Calculated properties

Calculations on substitutional Pt on the Pd site in amorphous Pd78Cu6Si16 (mean over sites) with DFT-r2SCAN (remark: not checked against measurements; a learned potential made the glass) yield an energy of substitution with Pt and Pd chemical potentials taken from the bulk elements of -0.04 eV. With RPBE on rescaled rev-vdW-DF2 geometries, we obtain for a single Cl-for-Si substitution 2.3 Å deep in the Mo/Si-terminated (110) slab of tetragonal MoSi2 (remark: the same calculation in rev-vdW-DF2 missed its lab check on pure metals) a substitution energy ΔE_sub (Cl source: HCl gas minus 0.5 H2, Si sink: solid Si) of 4.26 eV and an E_seg (vs. equivalent site 4.5 Å deep, negative when this site is preferred) of -0.27 eV.